Simulation summary

[ωB97M-V//ωB97X-D3(BJ)] gaseous LuOF, name: fluorooxolutetium (remark: not checked against measurements): vertical ionization energy = 8.93 eV, adiabatic ionization energy = 8.39 eV, vertical electron affinity = 1.38 eV, adiabatic electron affinity = 1.48 eV, anion vertical detachment energy = 1.53 eV
[DFT (r2SCAN)] In-Ga-Zn oxide (amorphous, 3:1:1 metal atomic ratio), In atom (bonded to 5 O; 3.19 Å from the defect) at interstitial H (charge -1; as H on metal; nearest metals Ga at 1.6 Å, Ga at 2.1 Å, Ga at 3.1 Å, In at 3.2 Å and In at 3.2 Å) (remark: such values missed their lab check, which had only other elements; a learned potential made the glass; usually not the lowest form at this charge): quadrupole coupling C_Q of ¹¹⁵In = 311 MHz, field-gradient asymmetry η = 0.19
[HSE06-D3(BJ)//r2SCAN+rVV10] Ge(100)-(2×1), with one H on each dimer atom, etch step (*Ge)2(*GeH)GeH + H2(g) → (*Ge)(*GeH)GeH2 + *GeH (H2 breaking the Ge-Ge back bond), 1.28 nm² cell (remark: its k-points omit Γ, so the gap may be too wide): calculated gap of the thin slab with its surface states (before the step) = 1.75 eV, highest occupied level of the slab (before the step, relative to vacuum) = -5.11 eV, lowest unoccupied level of the slab (before the step, relative to vacuum) = -3.36 eV, calculated gap of the thin slab with its surface states (at the transition state) = 1.06 eV, calculated gap of the thin slab with its surface states (with the products adsorbed) = 1.78 eV
[r2SCAN-D4//ωB97X-D3(BJ)] gas-phase ion-pair formation e⁻ + SnCl4(OMe2) → SnCl3(OMe2)⁺ + Cl⁻ + e⁻ (remark: not checked against measurements): thermochemical threshold energy at 0 K = 6.85 eV
[HSE06 on r2SCAN+rVV10 geometries] Pbcn HfO2 (010) slab in vacuum (6 cation layers), indexed on a 4.9 × 5.7 × 5.2 Å cell, bare (remark: not checked against measurements; the k-mesh can miss a band edge): ionisation energy (mean of both faces) = 8.02 eV, electron affinity (mean of both faces) = 2.23 eV, calculated band gap (counting any surface states) = 5.79 eV
[r2SCAN ΔSCF on r2SCAN+rVV10 geometries] AlN(0001) with its top Al layer fully capped by NH2 and NH3 in a 3:1 ratio, surface Al atom (bonded to 3 N, and to F of the adsorbate; 2.0 Å below the adsorbate-free surface's top heavy atom) beside reacted F2 (split into HF (with H from the slab, with no bond to the surface) and F (on Al)), coverage 1.00 per nm² (remark: its lab check passed, but had no case like this; the slab has an unscreened polarization field; the slab's own field lowers the top's lines by roughly 0.55 eV against the substrate's; other products may be lower): core-level Al 2p3/2 binding-energy shift (relative to the substrate's own line) = 0.13 eV, initial-state part of the Al 2p3/2 shift (relative to the substrate's own line) = -0.15 eV
[r2SCAN+SOC + Boltzmann transport with a constant mean free path] YIrSi3 (space group I4mm), r2SCAN structure (remark: the same calculation in r2SCAN missed its lab check): ordinary weak-field Hall coefficient at 295 K (negative if electron-like) (field along a) = -0.214 ×10⁻¹⁰ m³/C, ordinary weak-field Hall coefficient at 295 K (negative if electron-like) (field along c) = 0.559 ×10⁻¹⁰ m³/C, ordinary weak-field Hall coefficient at 295 K (negative if electron-like) (averaged over directions) = 0.043 ×10⁻¹⁰ m³/C
[ωB97M-V//ωB97X-D3(BJ)] the gas-phase silylation Ni(tmeda)Cl2 + Si2H6 → Ni(tmeda)(SiH3)Cl + SiH3Cl, tmeda: tetramethylethylenediamine (remark: not checked against measurements): activation enthalpy at 298 K (from separated reactants, triplet path) = 111.2 kJ/mol
[DFT (r2SCAN)] cubic Sc2O3, Mg-for-Sc substitution (Mg_Sc), in its lowest form at each charge (remark: not checked against measurements): lowest principal value of the elastic dipole (positive if it expands the crystal) (charge -1, Fermi level at the valence band top) = -1.5 eV, middle principal value of the elastic dipole (positive if it expands the crystal) (charge -1, Fermi level at the valence band top) = -1.5 eV, highest principal value of the elastic dipole (positive if it expands the crystal) (charge -1, Fermi level at the valence band top) = -0.6 eV
[ωB97X-D3(BJ)] gaseous iBu, name: isobutyl radical: zero-point energy = 3.191 eV
[PBEsol + Landauer transport] CsCl-type RuAl Σ75 (3 -4 0)/(2 -11 10) asymmetric grain boundary (52.2°) decorated with O interstitials, site ranked 16 of 127 from the most stable by a learned potential, 0.75 solute atoms per nm² (remark: the same calculation in r2SCAN missed its lab check on pure metals' clean boundaries): specific resistance added to the clean boundary's = 0.039 fΩ m², specific resistance = 1.32 fΩ m², mean electron reflection probability (incident from the (3 -4 0) grain) = 64.2 %, mean electron reflection probability (incident from the (2 -11 10) grain) = 64.3 %, Landauer conductance per area = 0.4875 ×10¹⁵ S/m²
[DFT (r2SCAN)] In-Ga-Zn oxide (amorphous, 1:4:1 metal atomic ratio), Ga atom (bonded to 4 O; 3.40 Å from the defect) at an O vacancy (charge 0; the missing O was bonded to 1 In and 2 Ga; nearest metals In at 1.1 Å, Ga at 1.5 Å, Ga at 3.2 Å, Ga at 3.3 Å and Ga at 3.4 Å) (remark: such values missed their lab check; a learned potential made the glass; includes a lasting rearrangement of the glass): quadrupole coupling C_Q of ⁷¹Ga = 16.5 MHz, field-gradient asymmetry η = 0.64
[r2SCAN+rVV10] Si0.5Ge0.5(100)-(2×1):H (one H per dimer atom), etch step H2O2(g) → H2O (near the surface, with no covalent bond to it) + O (on the site's neighbour Si and a further Ge), with the surface's Si-Ge parted (the first reaction of H2O2 near the Si-Si back bond of (*Ge)(*GeH)(*Si)SiH), at a site with one Si that starts bonded to Si at 2.36, Si at 2.36, Si at 2.39 and Ge at 2.41 Å, 1.22 nm² cell (remark: one random arrangement of the alloy): zero-point correction to the activation barrier (from the adsorbed state) = -0.08 eV, zero-point correction to the transition-state energy (relative to the separated reactants) = -0.04 eV, zero-point correction to the adsorption energy before reaction = 0.03 eV, zero-point correction to the reaction energy (from the separated reactants to the product) = 0.04 eV
[r2SCAN+rVV10] hydroxylated bixbyite In2O3(111) slab carrying 3.4 bridge-bonded OH per nm², band of the antisymmetric deformation of CH3 bonded to Si (6 modes per cell) at the reacting site after the step O-H* + SiMe3(NMe2) → O-SiMe3* + HNMe2, 1.8 nm² cell (remark: such values missed their lab check in r2SCAN+rVV10; noisy force constants; the product may have lower forms): harmonic wavenumber (intensity-weighted mean) = 1451 cm-1, harmonic wavenumber with D in place of H = 1047 cm-1
[B2GP-PLYP-D3(BJ)//ωB97X-D3(BJ)] gas-phase dissociative ionization e⁻ + WO2(OH)(OtBu) → WO2(OH) + OtBu⁺ (rearranged) + 2 e⁻ (remark: not checked against measurements): thermochemical threshold energy at 0 K = 10.86 eV
[RPBE//rev-vdW-DF2] *SiBrCH3 → *CH3 + *SiBr on the Si-terminated (112) facet of tetragonal-phase MoSi2 (remark: not checked against measurements; the surface itself rearranges): reaction energy (each species adsorbed separately) = -0.24 eV
[hybrid DFT (HSE06)] wurtzite AlN with Yb on 25% of the cation sites, stress-free, one quasi-random Al36Yb12N48 cell: static permittivity perpendicular to c (at fixed strain) = 9.01, static permittivity along c (at fixed strain) = 11.69
[PBEsol + Boltzmann transport] silicon-terminated (111) face of fluorite-structured NiSi2 with 8.0 carbon atoms per square nanometer added at random and subsequently annealed, mean of 2 samples, cut with its top layer 0.78 Å above the next (Ni) layer, 151 Å² surface cell (remark: the same calculation in r2SCAN missed its lab check on pure metals): diffuseness 1 - p of electron scattering (share of drift momentum lost, 0 if specular) = 0.762, added resistivity times thickness per surface of a thick film = 21.59 μΩ cm nm
[DFT (r2SCAN)] amorphous InZnO_x (In/Zn = 1/1), In atom (neighbours O at 2.08, 2.11, 2.16, 2.21, 2.23 and 2.51 Å; nearest metal Zn at 3.00 Å; 3.27 Å from the defect) at interstitial H (charge 0; as H on metal; nearest metals Zn at 1.8 Å, Zn at 1.8 Å, In at 2.9 Å, In at 3.0 Å and Zn at 3.2 Å) (remark: a learned potential made the glass; the structure isn't a minimum in HSE06; this form is never the stable one in HSE06): net s spin on the atom (in its PAW sphere) = -0.001 electrons, net p spin on the atom (in its PAW sphere) = -0.002 electrons, net d spin on the atom (in its PAW sphere) = 0.000 electrons
[harmonic transition-state theory on optB88-vdW//rev-vdW-DF2] surface reaction CCHCHCCCO_ads → CCHCHCC_ads + CO_ads over Ir(211) (remark: the same calculation in rev-vdW-DF2 missed its lab check on barriers): log10 of the forward rate constant in s⁻¹ (200 °C) = 12.6, log10 of the forward rate constant in s⁻¹ (300 °C) = 12.8, log10 of the forward rate constant in s⁻¹ (400 °C) = 13.0, log10 of the backward rate constant in s⁻¹ (300 °C, per site at unit coverages) = -0.8
[ωB97X-D3(BJ)] gaseous GaMe(O2CH), name: (formato)(methyl)gallium: Ga-C distance (center to ligand) = 1.987 Å, Ga-O distance (center to ligand) = 2.071 Å, C-Ga-O angle = 109 degrees, O-Ga-O angle = 64 degrees
[DFT (r2SCAN)] amorphous InGaZnO4, Ga atom (bonded to 4 O; 3.27 Å from the defect) at an O vacancy holding one H (charge +1; as H on metal; the missing O was bonded to 3 In and 1 Ga; nearest metals Ga at 1.9 Å, In at 2.2 Å, In at 2.4 Å, In at 2.6 Å and Ga at 3.6 Å) (remark: not checked against measurements; a learned potential made the glass; without the cell's charged background, about 0.2 eV higher per unit of positive charge; with the core hole its sign may differ): initial-state Ga 1s binding-energy shift (relative to its element's mean in the defect-free film) = -0.08 eV, initial-state Ga 1s binding-energy shift (relative to the same atom without the defect) = 0.02 eV
[harmonic transition-state theory on optB88-vdW//rev-vdW-DF2] bond scission of adsorbed BHF2 that gives BF2* and H* on molybdenum (111) (remark: the same calculation in rev-vdW-DF2 missed its lab check on barriers; no saddle was found on the path): log10 of the forward rate constant in s⁻¹ (200 °C) = 12.1, log10 of the forward rate constant in s⁻¹ (300 °C) = 12.4, log10 of the forward rate constant in s⁻¹ (400 °C) = 12.7, log10 of the backward rate constant in s⁻¹ (300 °C, per site at unit coverages) = 10.8, log10 of the reaction probability per collision from the gas (300 °C) = 0.0
[B3LYP-D4/C-PCM] intermediate in the aqueous oxidation of the Si-H bond of Si(OH)3-H by HO2⁻, 3 further explicit waters, etchant at 1 mol/L, multistep oxidation; at this point: adduct: Si-H distance (bond to the leaving group) = 1.497 Å